Simulation summary

r²SCAN gives germanium dioxide in Ima2 an elastic constant C11 of 110 GPa, an elastic constant C12 of 48.2 GPa, an elastic constant C13 of 15.0 GPa, an elastic constant C22 of 37.7 GPa, an elastic constant C23 of 4.9 GPa and an elastic constant C33 of 44.3 GPa.

r²SCAN predicts that Ca3Cu4Si4 in Immm has a ρλ figure of merit along the worst transport axis of 23.8 ×10⁻¹⁶ Ω m².

HSE gives TlSe-type InGaSe2 a calculated minimum direct energy gap of 0.17 eV, a calculated E_g (with SOC) of 0.09 eV and a calculated lowest direct energy gap with spin–orbit effects of 0.15 eV.

r²SCAN+rVV10 gives AuInTe2 in P-4m2 (remark: metallic, and in good metals electrons carry most of the heat) a bulk-to-shear modulus ratio of 3.50, a v_l of 3.11 km/s, a transverse speed of sound of 1.42 km/s, an average sound speed v_avg of 1.60 km/s, a Debye characteristic temperature of 149 K and a minimum phonon thermal conductivity of 0.32 W/m-K.